DFT results

## CuAg2GeS4 in #82
r2SCAN results
density of states within about 0.2 eV of the Fermi level: 0.732 states/eV per atom

## Sn2SeS in #141
PET-OMat-S (machine-learned potential) results
remark: without LO-TO splitting
top optical phonon: 163 cm-1

## Y2CBr2 in R-3m, +1.2% shear strain between [11-20] and [0001]
DD-RSH-CAM results
calculated band gap: 1.87 eV

## SrBaS2O8 in #148, at p = 5 GPa
PBEsol results
lowest optical phonon at the zone centre (negative if imaginary): 58.41 cm⁻¹

## Heusler ScPd2In in Fm-3m
LAK results
density of states within about 0.2 eV of the Fermi level: 0.497 states/eV per atom
mean Fermi velocity: 6.725 10⁵ m/s

## PdAg3 in #139, at the lattice parameters of Ag3Cu
PBEsol+SOC results
density of states within about 0.2 eV of the Fermi level: 0.298 states/eV per atom

## Ti3Ta3Al2C4 in P3m1
HSE06 results
calculated band gap: 0.00 eV

## SnNa2GeCl6 in #146, -0.5% axial strain in the [1-100] direction
r2SCAN results
remark: doubtful: two programs disagree under PBEsol
lattice constant c: 19.69 Å

## Cu4NiCa in #187
PBEsol results
energy of formation: -0.12 eV/atom

## Si3C in Pmn21, -1% biaxial strain in the (100) plane
GFN1-xTB (tight binding) results
density of states within about 0.2 eV of the Fermi level: 0.038 states/eV per atom
energy relative to the unstrained cell: 2.572 meV/atom
mean in-plane stress, positive in tension: -2.692 GPa

## Al2In3P2Sb3 in #160
PBEsol results
volume: 28.5 Å³/atom

## rhombohedral AlBiO3, (11-20) in-plane biaxial strain of +0.8%
DD-RSH-CAM results
calculated band gap: 5.05 eV